Computed values

[phonons alone in r2SCAN, at 300 K] Sr2CuGa7 in No. 115: mean free path of electrons at 300 K = 5.75 nm, phonon-limited resistivity at 300 K in r2SCAN, with any correction for spin-orbit coupling = 32.14 μΩ cm
[r²SCAN] CaHgO2 in No. 166: shear modulus = 17 GPa, Young's modulus = 47 GPa
[r2SCAN+rVV10] Sc2SbS in No. 166: volume = 21.1 Å³ per atom
[r²SCAN] MgCdS2 in No. 115: volume = 24.0 Å³ per atom